Computed values

optB88-vdW on rev-vdW-DF2 geometries predicts that an ordered monolayer of the phosphonic acid C7H9O3P (R-PO(OH)2 → RPO3H* + H*, R = benzyl, H* on a surface anion) on clean rutile SnO2(110) slab (areal density 3.11 nm⁻², 2-molecule supercell) (remark: not checked against measurements; sensitive to the slab's thickness; a proton has passed between the heads, so the equation gives their average form) has a reaction energy per molecule (from the uncoated surface and the gas, negative if favourable) of -3.82 eV.

r2SCAN+rVV10 on rev-vdW-DF2 geometries gives an ordered monolayer of the thiol C18H38S (R-SH → RS* + H*, R = octadecyl, H* on a surface anion) on α-Al2O3 (surface orientation (0001), no adsorbates) (areal density 5.11 nm⁻², 1-molecule supercell) (remark: not checked against measurements) a reaction energy per molecule (from the uncoated surface and the gas, negative if favourable) of -2.89 eV.